DFT results

ωB97X-D3(BJ) gives gaseous Sn(OMe)3 (name: trimethoxotin) a zero-point energy of 3.387 eV.

ωB97X-D3(BJ) predicts that gaseous PhCOOH⁺ (doublet, cation of: benzoic acid) has a zero-point energy of 3.103 eV.

ωB97X-D3(BJ) predicts that gaseous P(vinyl)3 (name: trivinylphosphine) has a zero-point energy of 3.546 eV.

ωB97X-D3(BJ) predicts that gaseous BF3(NHMe2)⁺ (doublet, in loosely held pieces, cation of: (dimethylamine)trifluoroboron) has a zero-point energy of 2.828 eV.

ωB97X-D3(BJ) predicts that gaseous InCl2(StBu) (name: (tert-butanethiolato)dichloroindium) has a zero-point energy of 3.457 eV.

ωB97X-D3(BJ) gives gaseous Ru(O)H (name: hydridooxoruthenium) a zero-point energy of 0.227 eV.

ωB97X-D3(BJ) gives gaseous Sb(NMe2)2 (name: bis(dimethylamido)antimony) a zero-point energy of 4.461 eV.

ωB97X-D3(BJ) predicts that gaseous TaF3Cl⁻ (singlet, anion of: chlorotrifluorotantalum) has a zero-point energy of 0.180 eV, a lowest harmonic wavenumber of 63 cm-1 and a highest harmonic wavenumber of 633 cm-1.

ωB97X-D3(BJ) gives gaseous TeH(SH)⁺ (doublet, cation of: hydrido(sulfanyl)tellurium) a zero-point energy of 0.452 eV.

ωB97X-D3(BJ) predicts that gaseous Ir(hfac)(CO)2⁺ (doublet, cation of: dicarbonyl(hexafluoroacetylacetonato)iridium) has a zero-point energy of 2.351 eV.

ωB97X-D3(BJ) predicts that gaseous P(CF3)2⁺ (singlet, rearranged, cation of: bis(trifluoromethyl)phosphorus) has a zero-point energy of 0.808 eV.

ωB97X-D3(BJ) gives gaseous W(NMe2)⁻ (quintet, anion of: (dimethylamido)tungsten) a zero-point energy of 2.175 eV.

ωB97X-D3(BJ) predicts that gaseous GaCl3(SMe2)⁻ (doublet, in loosely held pieces, anion of: trichloro(dimethyl sulfide)gallium) has a zero-point energy of 2.188 eV.

ωB97X-D3(BJ) predicts that gaseous CHFCl (name: chlorofluoromethyl radical) has a zero-point energy of 0.478 eV.

ωB97X-D3(BJ) gives gaseous GeMe3(Me-amd)⁺ (doublet, cation of: (N,N'-dimethylacetamidinato)trimethylgermane) a zero-point energy of 6.591 eV.

ωB97X-D3(BJ) gives gaseous HfCpMe⁺ (doublet, cation of: (cyclopentadienyl)(methyl)hafnium) a zero-point energy of 3.241 eV.

ωB97X-D3(BJ) predicts that gaseous PdMe2⁻ (doublet, anion of: dimethylpalladium) has a zero-point energy of 1.829 eV.

ωB97X-D3(BJ) gives gaseous AlCpH2⁻ (doublet, rearranged, anion of: (cyclopentadienyl)dihydridoaluminium) (remark: the ion is at best metastable) a zero-point energy of 2.585 eV.

ωB97X-D3(BJ) predicts that gaseous GeMe3(OAc)⁺ (doublet, cation of: (acetato)trimethylgermane) has a zero-point energy of 4.361 eV.

ωB97X-D3(BJ) gives gaseous YCl3(NH3)⁺ (doublet, cation of: amminetrichloroyttrium) a zero-point energy of 1.127 eV, a lowest harmonic wavenumber of 18 cm-1 and a highest harmonic wavenumber of 3539 cm-1.

ωB97X-D3(BJ) gives gaseous BeF2⁻ (doublet, anion of: beryllium difluoride) (remark: the ion is at best metastable) a zero-point energy of 0.136 eV.

ωB97X-D3(BJ) gives gaseous Ta(SH) (name: (sulfanyl)tantalum) (remark: a ground state's spin is unsure) a zero-point energy of 0.224 eV.

ωB97X-D3(BJ) gives gaseous SiOCl⁺ (singlet, cation of: chlorooxosilicon) a zero-point energy of 0.151 eV.

ωB97X-D3(BJ) gives gaseous Sn(OH)2⁺ (doublet, cation of: dihydroxotin) a zero-point energy of 0.700 eV, a lowest harmonic wavenumber of 162 cm-1 and a highest harmonic wavenumber of 3810 cm-1.